According to transition-state theory on optB88-vdW//r2SCAN+rVV10 (no better than guessing on published processes), the initial uptake of tetrakis(tert-butoxo)hafnium after the inhibitor trimethoxy(propyl)silane (100 Pa; a layer with a one-molecule gap in each cell wherever it stays) on clean Cu(111) vs. amorphous SiO2 with 4.1 OH/nm² (under 10 Pa of precursor) (remark: r2SCAN+rVV10 missed its lab check on sticking probabilities; first steps on ideal surfaces, not a film's selectivity; one patch of a glass that a learned potential made; the limits are for a further step that takes 1 s or no time; the slab has a lower form; this approach missed its lab check on selectivity) has a lower limit of log10 of the uptake-rate ratio Cu(111)/SiO2 at 250 °C of 11.5, a lower limit of log10 of the uptake-rate ratio Cu(111)/SiO2 at 350 °C of 8.6, an upper limit of log10 of the uptake rate on Cu(111) over that on SiO2 at 250 °C of 14.5 and an upper limit of log10 of the uptake rate on Cu(111) over that on SiO2 at 350 °C of 13.0.